Computed values

| compound | space group | case | functional | remark | result |
|---|---|---|---|---|---|
| cubic NbV4Co | F-43m, no. 216 | - | GAM | doubtful | enthalpy of formation 0.2 eV atom⁻¹ |
| rhombohedral In2Ga5P5Sb2 | R3m, no. 160 | external pressure of 0.5 GPa | r2SCAN | - | (V − V_0)/V_0 -0.724 % |
| hexagonal InBi | P63/mmc, no. 194 | - | PBEsol | - | density of states N(E) averaged over approximately E_F ± 0.2 eV 0.555 states/eV per atom; Fermi velocity averaged over the Fermi surface 8.440 10⁵ m/s |
| MgB2GeO6 | R-3 | - | r2SCAN | - | m_e* 1.05 mₑ |
| orthorhombic Gd3SbO7 | Cmcm, no. 63 | - | r²SCANh | - | highest spin moment of any atom 6.776 μB |
| InGaB2Sb4 | P1 | - | r2SCAN | - | volume 25 A^3/atom |
| tetragonal FeGa5 | I4/mcm, no. 140 | - | PBEsol | - | volume 15 A^3/atom |
| cubic Cs2InBiBr6 | Fm-3m, no. 225 | ε_biax = +2% in the (001) plane | PBEsol | - | volume 41 A^3/atom |
| C8H12S4 | P-1 | - | HSE06+D3(BJ) | - | computed minimum vertical band gap 2.708 eV |
| monoclinic V2MoTe6 | C2/m, no. 12 | uniaxial strain ∥ [100]: -0.75% | rVV10 | - | ΔE vs. the undeformed cell 0.135 meV/atom; σ (uniaxial, tension positive) -0.187 GPa |
| monoclinic Sr2YInTe4 | P2/m, no. 10 | - | PET-OMat-S (machine-learned potential) | - | enthalpy of formation -1.3 eV atom⁻¹ |
| tetragonal Pu2SOH2 | P-4m2, no. 115 | - | SevenNet-l3i5 (machine-learned potential) | - | enthalpy of formation -1.5 eV atom⁻¹ |
| tetragonal Ba2Zn7Ge | P-4m2, no. 115 | - | vdW-DF-C09 | doubtful: it includes the strain energy of another functional's geometry | enthalpy of formation -0.2 eV atom⁻¹ |
| trigonal MoSnO2 | P3m1, no. 156 | - | LDA | - | volume 13 A^3/atom |
| monoclinic Sr2GaP2O8F2 | P21/c, no. 14 | - | PBEsol | without LO-TO splitting | highest optical phonon frequency at Γ 1045 1/cm |
| orthorhombic ThBi | Imma, no. 74 | - | LDA | doubtful: it includes the strain energy of another functional's geometry | enthalpy of formation -0.4 eV atom⁻¹ |